* rhombohedral Al4Cu2Ag (space group R-3m), under an applied pressure of 4 GPa: r2SCAN volume 14.3 Å3/atom
* VMnIrRh (space group Pmmm), +1.5% biaxial strain in the (001) plane: PET-OMat-S (machine-learned potential) volume 13.6 Å3/atom